crystal  symmetry  functional  ΔE$_f$ [eV/atom]  observed
Na4Ba5W7O28  P-4  r2SCAN  -2.68  -
LiMgCuSi2  I-4m2  r2SCAN  -0.07  -
PbCsSF  Pmn2$_1$  r2SCAN  -1.73  -
CaCl$_2$  Pca2$_1$  r2SCAN+rVV10  -2.80  CaCl2 (deformed rutile, Pnnm): formation enthalpy = -796 kJ/mol (298 K)
InTl$_2$LiF$_6$  Fm$\bar{3}$m  HSE06  -2.41  -
Pb$_5$Tl$_2$Zr$_2$C  P$\bar{3}$m1  r2SCAN  -0.24  -
HfPtSe$_2$S$_2$  P$\bar{3}$m1  r2SCAN+D4  -1.13  -
VO2F  Cc  r2SCAN  -2.64  -
TcAcN$_3$  Pm$\bar{3}$m  r2SCAN+rVV10  -0.83  -
Al$_9$Os$_3$Th$_2$  Cmcm  r2SCAN  -0.62  -
BiBaLi  P4/nmm  r2SCAN+rVV10  -1.03  -
Ni$_2$LaSb$_2$  I4/mmm  r2SCAN  -0.70  -